Computed values

PET-OMAD-S (machine-learned potential) gives AlNb6P (#200) an E_form of -0.33 eV atom⁻¹.